TASK on r²SCAN+rVV10 geometries predicts that 2H-MoS₂ (P63/mmc) substitutionally doped with arsenic to 5.8×10²⁰ cm⁻³ (1.56% of the sulfur sites) (layered crystal in bulk form, neutral dopant superlattice, r2SCAN+rVV10 cell parameters of the undoped host, SOC excluded) (remark: the same calculation in HSE06 missed its lab check; the band edge that is followed isn't the host's outermost in this method) has a calculated ΔEg on doping (host-like band edges) of -0.052 eV.
HSE06 on r²SCAN geometries predicts that C-substituted GaAlAs₂ (P-4m2, 6.25% of the As sublattice, dopant concentration 1.4×10²¹ cm⁻³) (ordered alloy, periodic dopants in charge state q = 0, undoped lattice parameters from r2SCAN, w/o SOC) (remark: this method missed its lab check) has a calculated ΔEg on doping (host-like band edges) of -0.094 eV.
HSE06 on r²SCAN geometries gives 4H-SiC:Ti (P63mc, [Ti] = 1.3×10²¹ cm⁻³, 2.78% of C sites) (r2SCAN cell dimensions of the dopant-free crystal, periodic neutral dopants, k site 4-fold coordinated by Si, local point group m, spin-orbit effects excluded) (remark: this method missed its lab check; other states lie between the host-like edges) a calculated ΔEg on doping (host-like band edges) of 0.146 eV.
LAK on r²SCAN geometries gives P-4m2 InAlP₂ with 6.8×10²⁰ Sn atoms/cm³ occupying 6.25% of the Al positions (ordered alloy, periodic dopants in charge state q = 0, undoped lattice parameters from r2SCAN, w/o SOC) (remark: not checked against measurements; other states lie between the host-like edges) a calculated ΔEg on doping (host-like band edges) of -0.010 eV.
r²SCAN predicts that InAs (F-43m) with Ca on 1.56% of the In sites (2.8×10²⁰ cm⁻³) (periodic array of neutral dopants, at the undoped r2SCAN+rVV10 lattice, no spin-orbit coupling) (remark: the same calculation in HSE06 missed its lab check) has a calculated ΔEg on doping (host-like band edges) of 0.050 eV.
HSE06 on r²SCAN geometries predicts that aluminum-doped GaAs (F-43m) with a dopant concentration of 6.9×10²⁰ atoms/cm³ (3.12% of the gallium replaced) (non-SOC calculation, ordered array of neutral impurities, host at its undoped r2SCAN lattice constants) (remark: this method missed its lab check) has a calculated ΔEg on doping (host-like band edges) of 0.041 eV.
LAK on r²SCAN geometries gives 4H-SiC (P63mc) doped with 3.8×10²⁰ cm⁻³ Bi (0.781% of the Si sublattice) (periodic supercell, dopant charge state q = 0, k site next to 4 C, undoped r2SCAN cell parameters, site point group 3m, SOC not included) (remark: not checked against measurements; another form is close in energy, and other methods may prefer it; other states lie between the host-like edges) a calculated ΔEg on doping (host-like band edges) of -0.005 eV.
r²SCAN gives heavily Ge-doped diamond (Fd-3m, doping concentration 2.8 × 10²¹ cm⁻³, 1.56% of C lattice sites) (non-SOC calculation, ordered array of neutral impurities, host at its undoped r2SCAN lattice constants) (remark: the same calculation in HSE06 missed its lab check) a calculated ΔEg on doping (host-like band edges) of -0.227 eV.
LAK on r²SCAN geometries gives anatase TiO₂ (I41/amd) with Zr/(Zr+Ti) = 1.56% (4.6×10²⁰ cm⁻³) (non-SOC calculation, ordered array of neutral impurities, host at its undoped r2SCAN lattice constants) (remark: the same calculation in HSE06 missed its lab check) a calculated ΔEg on doping (host-like band edges) of 0.017 eV.
LAK on r²SCAN geometries gives c-BN:Ge (F-43m) with Ge_N on 1.56% of N sites, 1.3×10²¹ cm⁻³ (non-SOC calculation, ordered array of charge-neutral dopants, undoped r2SCAN cell parameters, dopant point group 3m) (remark: not checked against measurements; another form is close in energy, and other methods may prefer it; other states lie between the host-like edges) a calculated ΔEg on doping (host-like band edges) of 0.175 eV.
LAK on r²SCAN+rVV10 geometries gives 2H-WSe2 (P63/mmc) with Mo on 4.17% of the W sites (6.7×10²⁰ cm⁻³) (bulk layered crystal, periodic array of neutral dopants, at the undoped r2SCAN+rVV10 lattice, no spin-orbit coupling) (remark: the same calculation in HSE06 missed its lab check) a calculated ΔEg on doping (host-like band edges) of -0.006 eV.
LAK on r²SCAN geometries gives SnO2 (P42/mnm) with P on 2.08% of the Sn sites (5.7×10²⁰ cm⁻³) (periodic array of neutral dopants, at the undoped r2SCAN lattice, no spin-orbit coupling) (remark: the same calculation in HSE06 missed its lab check) a calculated ΔEg on doping (host-like band edges) of -0.181 eV.